BaLuIO6 (P312); DFT (r2SCAN); mean electron mass 0.62 electron masses
CeMo2SbO9 (C2/c), Sb-121 Moessbauer spectrometry; DFT (r2SCAN); isomer shift against InSb (Sb) -3.81 mm/s; quadrupole coupling (Sb) 17.51 mm/s; field gradient Vzz (Sb) -39.9 ×10²¹ V/m²; field gradient's asymmetry (Sb) 0.06
intermetallic Zr3Sn (Cmcm); DFT (r2SCAN); resistivity times mean free path along worst axis 25.8 ×10⁻¹⁶ Ω m²
Ca4ZrNb3N8 (R-3m); DFT (r2SCAN); permittivity at 633 nm (ε1) 5.0; permittivity at 633 nm (ε2) 1.0
CsCd2MnI8 (cesium cadmium manganese iodide) (P-1); r²SCAN+U+rVV10; volume 40.8 Å³ per atom
C8H7CoNO5 (P-1); r²SCAN+rVV10; net moment 0.00 μB per atom
Er2Ge2O7 (P41212); DFT (r2SCAN); elastic constant (C11) 282 GPa; elastic constant (C12) 95.4 GPa; elastic constant (C13) 89.2 GPa; elastic constant (C33) 297 GPa; elastic constant (C44) 47.9 GPa; elastic constant (C66) 59.3 GPa
MgCdS2 (magnesium cadmium sulfide) (C2/m); DFT (r2SCAN); electron density of states mass 0.40 m_e; effective density of conduction states at 300 K 6.3e+18 per cm³; distance to the next conduction band 0.07 eV; hole mass 1.2 m_e; hole density of states mass 4.4 m_e; effective density of valence states at 300 K 2.4e+20 per cm³
TcO(SO4) (C2/c); hybrid DFT (HSE06); calculated band gap 1.88 eV
intermetallic Sc4RhAgGa2 (R-3m); DFT (r2SCAN); field gradient Vzz (Rh) 2.46 ×10²¹ V/m²; field gradient's asymmetry (Rh) 0.00; field gradient Vzz (Ag) -1.81 ×10²¹ V/m²; field gradient's asymmetry (Ag) 0.00; field gradient Vzz (Ga) 1.18 ×10²¹ V/m²; field gradient's asymmetry (Ga) 0.00
Zr3Al2O (zirconium aluminum oxide) (P4_132); DFT (r2SCAN); plasma frequency 1.76 eV; rms Fermi velocity 2.73 ×10⁵ m/s; resistivity times mean free path 46.8 ×10⁻¹⁶ Ω m²
Ag3SbSe4 (Pmn2_1); r²SCAN+rVV10 shifted to the HSE06 gap; refractive index at long wavelengths 3.08; electronic permittivity 9.46; refractive index at 589 nm 3.63; birefringence at long wavelengths 0.081; birefringence at 589 nm 0.984; onset of direct absorption at 1 per μm 0.93 eV